According to HSE06-D3(BJ)//r2SCAN+rVV10, the etch step (*Si)GeH(OH)2 → *SiH + Ge(OH)2(g) (Ge(OH)2 leaving) on Si(111), with one H on each top Si atom (1.15 nm² cell) (remark: r2SCAN+rVV10 missed its lab check on barriers) has an activation barrier of 1.79 eV and a reverse reaction barrier with the products still adsorbed of 1.22 eV.

At the rev-vdW-DF2//r2SCAN+rVV10 level, the reaction C5HF6O2* + H* → Hhfac at a full inhibitor layer of hexafluoroacetylacetone (enol) (bound by Hhfac + OH* → C5HO2F6* + H2O; 0.7 per nm²) on methyl-functionalized amorphous SiO2 (model of SiOCH) with 2.8 Si-CH3/nm² and 1.4 OH/nm² (1.45 nm² supercell) (remark: r2SCAN+rVV10 missed its lab check on layers' densities and losses; from a constrained structure, not a true saddle; one patch of a glass that a learned potential made; the products lie above the transition state; the saddle may be that of another motion; the slab may have a lower form) shows an activation energy of 3.53 eV.